DFT results

With GGA-PBEsol, we obtain for Sr2Cu2In2Se3S3 in Cm, #8 a heat of formation of -0.94 eV atom⁻¹.

With TM, we obtain for Zr4AsS5 in C2/m, #12 (remark: doubtful: it includes the strain energy of another functional's geometry) a heat of formation of -1.57 eV atom⁻¹.

Calculations on a sheet of SrGe2I6 in C2/m (1 layer) with LDA (remark: doubtful: it includes the strain energy of another functional's geometry) yield a heat of formation of -1.08 eV atom⁻¹.

With GGA-PBEsol, we obtain for Tl3SeF in P21/m, #11 a heat of formation of -0.81 eV atom⁻¹.

With SCAN, we obtain for Pt4Cu2InGa in I4/mmm, #139 (remark: doubtful: it includes the strain energy of another functional's geometry) a heat of formation of -0.46 eV atom⁻¹.

With HSE, we obtain for AgCuAl2Se4 in Amm2, #38 a heat of formation of -0.76 eV atom⁻¹.

Calculations on In3Ga3Al2P2As6 in C2, #5 with GGA-PBEsol yield a heat of formation of -0.31 eV atom⁻¹.

With SevenNet-0 (machine-learned potential), we obtain for La6Sn3O2 in I4/mmm, #139 a heat of formation of -1.62 eV atom⁻¹.

Calculations on Hf3S3Se2Te in Cm with LDA (remark: doubtful: it includes the strain energy of another functional's geometry) yield a heat of formation of -1.29 eV atom⁻¹.

With PET-OMat-S (machine-learned potential), we obtain for Ba2AuN2 in C2/c, #15 a heat of formation of -0.61 eV atom⁻¹.

With SevenNet-0 (machine-learned potential), we obtain for TiSn3S7Se in Pm, #6 (remark: doubtful: it includes the strain energy of another functional's geometry) a heat of formation of -0.59 eV atom⁻¹.

Calculations on Nb5Ru in Cmmm with AM05 (remark: doubtful: it includes the strain energy of another functional's geometry) yield a heat of formation of -0.14 eV atom⁻¹.

Calculations on Nb2Au in P4/nmm, #129 with r²SCAN yield a heat of formation of -0.14 eV atom⁻¹.

Calculations on SrCa4O5 in C2/m, #12 with r2SCAN+D3(BJ)-ATM yield a heat of formation of -3.21 eV atom⁻¹.

With MACE-MPA-0 (machine-learned potential), we obtain for Be2MgZn5S8 in Amm2, #38 a heat of formation of -0.94 eV atom⁻¹.

Calculations on In3Se4 in P-43m, #215 with SevenNet-l3i5 (machine-learned potential) yield a heat of formation of -0.51 eV atom⁻¹.

With GGA-PBEsol, we obtain for Zn4SSe2Te in Amm2, #38 a heat of formation of -0.60 eV atom⁻¹.

Calculations on Ga2Al2B2AsP5 in C2 with GGA-PBEsol (remark: doubtful: it relaxed to a cell whose proportions differ from the given one's by over 8%) yield a heat of formation of -0.22 eV atom⁻¹.

Calculations on NbW8 in I4/mmm, #139 with WC (remark: doubtful: it includes the strain energy of another functional's geometry) yield a heat of formation of -0.03 eV atom⁻¹.

Calculations on InGa3N3As in Cm, #8 with HSE (remark: doubtful: it includes the strain energy of another functional's geometry) yield a heat of formation of -0.05 eV atom⁻¹.

Calculations on SrMgCu2Ga2 in P-3m1, #164 with PET-MAD-S 1.6 (machine-learned potential) yield a heat of formation of -0.34 eV atom⁻¹.

With HSE, we obtain for In7As4Sb3 in R3, #146 a heat of formation of -0.29 eV atom⁻¹.

Calculations on PuI3 in Cmcm with r2SCAN+D3(BJ) yield a heat of formation of -1.73 eV atom⁻¹. When it is measured, the formation enthalpy is -556 kJ/mol.

Calculations on TaHf2S4TeSe in Cm with rVV10 yield a heat of formation of -1.13 eV atom⁻¹.